DFT results

## amorphous SiO2 surface at a coverage of 4.1 OH per nm², C atom (in C3H8ClOSi; bonded to 2 H and 2 C) of the adsorbed product of the step O-Si(nPr)Cl2* + H2O → O-Si(nPr)Cl(OH)* + HCl (earlier: Si(nPr)Cl3 binds at O-H and loses Cl as HCl), adsorption density 0.69 nm⁻²
HSE06 ΔSCF on r²SCAN+rVV10 geometries results
remark: its lab check passed, but had no case like this; one small patch, and a learned potential made the glass; the surface is metastable, as it has a lower form; the product may have lower forms
core-level C 1s binding energy (from the vacuum level of the adsorbate-free surface, calibrated to one measured line): 290.37 eV

## bare Ir(111) slab, C atom (bonded to H, 2 C and Ir; one of 6 alike) of intact adsorbed (1,3-cyclohexadiene)(methylcyclopentadienyl)iridium, adsorption density 0.98 nm⁻²
PBEsol ΔSCF on r²SCAN+rVV10 geometries results
remark: its lab check passed, but had no case like this; partly dissociated, with a bond stretched by over 18%
core-level C 1s binding energy (from the Fermi level, calibrated to one measured line): 284.60 eV

## clean (110) surface of RuAl, C atom (bonded to O and W, and to 2 Ru and Al of the surface; one of 3 alike) of intact adsorbed W(CO)6, adsorption density 1.00 nm⁻²
RPBE ΔSCF on r²SCAN+rVV10 geometries results
remark: its lab check passed, but had no case like this; at best metastable, as a reacted form is lower
core-level C 1s binding energy (from the Fermi level, calibrated to one measured line): 285.37 eV

## Ru(0001), with a full layer of H in fcc hollows, C atom (in C6H18N3Sn; bonded to 3 H and N; one of 6 alike) of reacted Sn(NMe2)4 (split into C6H18N3Sn (on Ru) and C2H7N (with H from the slab, with no bond to the surface)), coverage 0.99 per nm²
PBEsol ΔSCF on r²SCAN+rVV10 geometries results
remark: its lab check passed, but had no case like this; other products may be lower; the hole is probably overscreened in this small cell; a charge-transfer final state, so the main line may lie higher
core-level C 1s binding energy (from the Fermi level, calibrated to one measured line): 285.40 eV

## gaseous tris(tert-butyl)aluminium (Al(tBu)3), C atom (bonded to 3 C and Al; one of 3 alike), free gas-phase molecule
r²SCAN ΔSCF on r²SCAN+rVV10 geometries results
remark: its lab check passed, but lacked some of these elements
core-level C 1s binding energy (from the vacuum level, calibrated to one measured line): 289.39 eV
core-level C 1s binding-energy shift (relative to C bonded to 4 H in gaseous CH4): -1.45 eV
initial-state part of the C 1s shift (relative to C bonded to 4 H in gaseous CH4): 0.26 eV
final-state (screening) part of the C 1s shift (relative to C bonded to 4 H in gaseous CH4): -1.71 eV

## clean (110) surface of NiAl, C atom (bonded to 3 H and C; 4.0 Å above the adsorbate-free surface's top heavy atom) of intact adsorbed iPrOH, adsorption density 1.08 nm⁻²
r²SCAN ΔSCF on r²SCAN+rVV10 geometries results
remark: its lab check passed, but had no case like this; the hole is probably overscreened in this small cell; a charge-transfer final state, so the main line may lie higher
core-level C 1s binding energy (from the Fermi level, calibrated to one measured line): 286.02 eV

## hydroxylated monoclinic HfO2(-111), with 2.3 terminal OH and 2.3 bridging OH per nm², C atom (in C12H14Hf; bonded to H, 2 C and Hf; one of 8 alike) of the adsorbed product of the step O-H* + O-Hf(MeCp)2(OMe)* → (O)2Hf(MeCp)2* + MeOH (earlier: Hf(MeCp)2Me(OMe) binds at O-H and loses Me as CH4), coverage 0.76 per nm²
r²SCAN ΔSCF on r²SCAN+rVV10 geometries results
remark: its lab check passed, but had no case like this; the product may have lower forms
core-level C 1s binding energy (from the vacuum level of the adsorbate-free surface, calibrated to one measured line): 289.66 eV

## gaseous tetramethylethylenediamine (tmeda), C atom (bonded to 2 H, N and C; one of 2 alike), free gas-phase molecule
r²SCAN ΔSCF on r²SCAN+rVV10 geometries results
core-level C 1s binding energy (from the vacuum level, calibrated to one measured line): 290.98 eV
core-level C 1s binding-energy shift (relative to C bonded to 4 H in gaseous CH4): 0.14 eV
initial-state part of the C 1s shift (relative to C bonded to 4 H in gaseous CH4): 1.11 eV
final-state (screening) part of the C 1s shift (relative to C bonded to 4 H in gaseous CH4): -0.97 eV

## gaseous 2,2,6,6-tetramethyl-3,5-heptanedione (enol) (Hthd), C atom (bonded to O and 2 C; C-O 1.32 Å, C-C 1.37 to 1.51 Å), free gas-phase molecule
PBEsol ΔSCF on r²SCAN+rVV10 geometries results
core-level C 1s binding energy (from the vacuum level, calibrated to one measured line): 292.22 eV
core-level C 1s binding-energy shift (relative to C bonded to 4 H in gaseous CH4): 1.38 eV

## H-terminated Si(100)-(2×1) (one H per dimer atom), C atom (in C5H3F6O2; bonded to H, O and 2 C) of reacted hexafluoroacetylacetone (enol) (turned into C5H3F6O2 (with H from the slab, on Si)), adsorption density 0.85 nm⁻²
HSE06 ΔSCF on r²SCAN+rVV10 geometries results
remark: its lab check passed, but had no case like this; other products may be lower
core-level C 1s binding energy (from the vacuum level of the adsorbate-free surface, calibrated to one measured line): 292.10 eV

## bare Mo(110) slab, C atom (in CH3; bonded to 3 H, and to 3 Mo of the surface; one of 3 alike) of the adsorbed product of the step AlMe* → Al* + Me* (earlier: AlMe3 monomer dissociates at its bond to Me, then the fragment gives Me to the face), adsorption density 0.89 nm⁻²
PBEsol ΔSCF on r²SCAN+rVV10 geometries results
remark: its lab check passed, but had no case like this; the product may have lower forms
core-level C 1s binding energy (from the Fermi level, calibrated to one measured line): 284.35 eV

## hydroxylated β-Ga2O3(010), with 5.8 terminal OH and 5.8 bridging OH per nm², C atom (in C9H24HfN3; bonded to 2 H, N and C; one of 3 alike) of the adsorbed product of the step O-H* + Hf(NEtMe)4 → O-Hf(NEtMe)3* + HNEtMe, coverage 0.73 per nm²
r²SCAN ΔSCF on r²SCAN+rVV10 geometries results
remark: its lab check passed, but had no case like this; the product may have lower forms
core-level C 1s binding energy (from the vacuum level of the adsorbate-free surface, calibrated to one measured line): 289.84 eV